Calculated properties

r2SCAN on r2SCAN+rVV10 geometries gives an unsupported (111) nanosheet comprising 5 cationic layers of orthorhombic Pbcn-Hf0.5Zr0.5O2 (indexed on a 4.9 × 5.7 × 5.2 Å cell, Hf and Zr in alternate planes, with 2 × (O replaced by NH) on each face per 48 Å² cell) (remark: not checked against measurements; it may have no barrier to the lower form; sensitive to the arrangement of H; only metastable) an abs. face-to-face vacuum-level offset of 0.13 eV.